Calculated properties

C12H12Br2N4O3 (P2_1, no. 4) by r²SCAN+rVV10 → b-axis hole effective mass 8.4 m0, hole eff. mass (a direction) 23 m0
Pd2AsO6 (P4_2/mnm, no. 136) by r²SCAN → interband part of Im ε(ω) at a photon energy of 0.5 eV 6.0, interband part of Im ε(ω) at a photon energy of 0.75 eV 15, interband part of Im ε(ω) at a photon energy of 1 eV 19, interband part of Im ε(ω) at a photon energy of 1.25 eV 14, interband part of Im ε(ω) at a photon energy of 1.5 eV 11, interband part of Im ε(ω) at a photon energy of 2 eV 3.9
PdIn3 (Cmcm, no. 63) by r²SCAN → C11 81.4 GPa, C12 67.2 GPa, C13 63.7 GPa, C22 122 GPa, C23 51.3 GPa, C33 106 GPa
Yb(H2PO2)3 (C2/m, no. 12) by r²SCAN+rVV10 → number of electrons in occupied 5d states per Yb atom 1.2, normalized first moment of the occupied Yb 5d projected density of states about the VBM -3.78 eV, number of electrons in occupied 4f states per Yb atom 13, normalized first moment of the occupied Yb 4f projected density of states about the VBM -1.20 eV, number of electrons in occupied 1s states per H atom 1.0, normalized first moment of the occupied H 1s projected density of states about the VBM -4.39 eV